transition-state theory on HSE06-D3(BJ)//r²SCAN+rVV10 with a ωB97M-V cluster correction gives the reaction O-Cu(acac)* + N2H4 → O-Cu(NHNH2)* + Hacac (co-reactant's ligand exchange; following O-H* + Cu(acac)2 → O-Cu(acac)* + Hacac; the grafted Cu is bonded to one O of the surface) on α-cristobalite SiO$_2$(101) surface with a single-silanol density of 4.9 nm⁻² (surface cell area 1.63 nm²) (remark: r2SCAN+rVV10 missed its lab check on barriers; the products lie above the transition state) a log₁₀ of the rate of crossing the barrier from the gas, per free site, in s⁻¹, at p = 1 Torr and T = 300 °C of -4.0, a log₁₀ of the rate of crossing the barrier from the gas, per free site, in s⁻¹, at p = 1 Torr and T = 400 °C of -3.2, a log10[k(100 °C)/s⁻¹], starting from the adsorbed state of -12.7, a log10[k(200 °C)/s⁻¹], starting from the adsorbed state of -7.3, a log10[k(300 °C)/s⁻¹], starting from the adsorbed state of -3.7 and a log10[k(400 °C)/s⁻¹], starting from the adsorbed state of -1.2.